DFT results

Ta2GeB (No. 194) by r2SCAN → density 12.60 g/cm3, energy relative to the most stable decomposition products 69 meV atom⁻¹, cohesive energy (E_coh) 7.05 eV/atom, DOS at EF 0.43 per eV per atom
strontium lanthanum silver sulfide SrLaAgS3 (No. 62) by r2SCAN → density 4.97 g/cm3, energy relative to the most stable decomposition products 19 meV atom⁻¹, cohesive energy (E_coh) 4.80 eV/atom
barium lanthanum selenide Ba2La2Se5 (No. 63) by r²SCAN+rVV10 → density 5.21 g/cm3, energy relative to the most stable decomposition products 53 meV atom⁻¹, cohesive energy (E_coh) 5.27 eV/atom
Cr3Si-type Mo3Sn by r2SCAN → density 10.20 g/cm3, energy relative to the most stable decomposition products 55 meV atom⁻¹, cohesive energy (E_coh) 4.96 eV/atom, DOS at EF 0.56 per eV per atom
Ga4V2O9 (P-3c1) by r²SCAN+U → density 5.89 g/cm3, energy relative to the most stable decomposition products 41 meV atom⁻¹
Mg8Ag4Cd intermetallic (No. 139) by r2SCAN → density 4.65 g/cm3, energy relative to the most stable decomposition products 79 meV atom⁻¹, cohesive energy (E_coh) 2.10 eV/atom, DOS at EF 0.22 per eV per atom
Al4C2SeS (No. 82) by r2SCAN → density 3.19 g/cm3, energy relative to the most stable decomposition products 8 meV atom⁻¹, cohesive energy (E_coh) 5.02 eV/atom
potassium cadmium bromide KCdBr3 (No. 15) by r²SCAN+rVV10 → density 4.17 g/cm3, energy relative to the most stable decomposition products 64 meV atom⁻¹, cohesive energy (E_coh) 2.72 eV/atom
cobalt tin arsenide Co2SnAs (No. 14) by r²SCAN+rVV10 → density 8.99 g/cm3, energy relative to the most stable decomposition products 6 meV atom⁻¹, cohesive energy (E_coh) 4.21 eV/atom, DOS at EF 0.13 per eV per atom
La3Pt8Ga3 intermetallic (No. 71) by r²SCAN+rVV10 → density 13.32 g/cm3, energy relative to the most stable decomposition products 133 meV atom⁻¹, cohesive energy (E_coh) 5.97 eV/atom, DOS at EF 0.50 per eV per atom
silver magnesium vanadium oxide AgMg7V8O16 (No. 2) by r2SCAN → density 4.99 g/cm3, energy relative to the most stable decomposition products 121 meV atom⁻¹, cohesive energy (E_coh) 5.50 eV/atom, DOS at EF 0.27 per eV per atom
Ca2BeSi2O7 (P-421m) by r²SCAN+rVV10 → density 3.15 g/cm3, energy relative to the most stable decomposition products -18 meV atom⁻¹, cohesive energy (E_coh) 6.43 eV/atom; vs expt.: density 3.03 g/cm³ (gugiaite)